First-principles data

With DFT-r2SCAN, we obtain for CuMgY2 [Cmcm, No. 63] an absorption of a small sphere in water (400 to 700 nm) of 20 μm²/μm³ and an absorption of a small sphere in water (700 to 1350 nm) of 7.0 μm²/μm³.